Simulation summary

Calculations on a free-standing (110) slab of tetragonal (P42/nmc) ZrO$_2$ with 6 cation layers (hkl in the 3.6 × 3.6 × 5.2 Å cell setting, 1 HCl/26 Å² adsorbed on each face) with LDA on r2SCAN+rVV10 geometries (remark: not checked against measurements) yield an energy of the parent bulk crystal relative to the bulk monoclinic (P21/c) phase of 54.7 meV per cation.

Calculations on a substrate-free HfO$_2$ film 3 cation layers thick, cut parallel to the (011) plane of the non-polar Pbcn crystal (clean slab, indexed to a 4.9 × 5.7 × 5.2 Å bulk cell) with HSE06 on r2SCAN+rVV10 geometries (remark: not checked against measurements) yield an energy of the parent bulk crystal relative to the bulk monoclinic (P21/c) phase of 65.5 meV per cation.